the ordered In₀.₇₅Ga₀.₂₅P(100) surface (I4̄2m) (5.8 Å thick layer) was studied in DFT-HSE06, where its surface energy per unit area equals 0.88 J m⁻².
A neutral Zr-on-Fe antisite defect (Zr(Fe)) in intermetallic Zr₂Fe₃Rh (P6₃/mmc) (supercell size: 36 atoms) was studied in DFT-PBEsol (remark: doubtful), where its density of electronic states g(E) within roughly 0.4 eV on either side of the Fermi level equals 1.001 states/eV per atom, its spin polarization near EF equals -2.92 %, its net magnetic moment of the simulation cell (spin only) equals 1.332 μ_B and its maximum atom-resolved spin moment equals 1.566 μ_B.
Within LDA (VWN), the intermetallic In₃Sn(111) surface (Pm3̄m) (5.4 Å thick layer) (remark: doubtful: it includes the strain energy of another functional's geometry) is found to have a surface energy per unit area of 0.49 J m⁻².
Within MACE-MPA-0 (machine-learned potential), intermetallic Ca₄Ga₂Al (R3̄m) is found to have an arithmetic mean of the Voigt and Reuss shear moduli of 19.37 GPa, a VRH Young's modulus of 47.22 GPa, a C11 of 57.08 GPa, a C12 of 22.10 GPa, a C13 of 10.25 GPa and a C33 of 53.88 GPa.